transition-state theory on optB88-vdW//r2SCAN+rVV10 (no better than guessing on published processes) predicts that the initial uptake of tetrakis(dimethylamido)hafnium after the inhibitor (dimethylamino)trimethylsilane (100 Pa; a layer with a one-molecule gap in each cell wherever it stays) on bare TiSi2(001) (C54 phase) vs OH-terminated amorphous HfO2 (6.7 groups/nm²) (at 10 Pa precursor) (remark: r2SCAN+rVV10 missed its lab check on sticking probabilities; first steps on ideal surfaces, not a film's selectivity; one patch of a glass that a learned potential made; the slab has a lower form; this approach missed its lab check on selectivity; uptake on HfO2 is rough; uptake on TiSi2(001) is rough) has a log10 of the uptake rate on TiSi2(001) over that on HfO2 at 150 °C of 0.0 and a log10 of the uptake rate on TiSi2(001) over that on HfO2 at 250 °C of 0.1.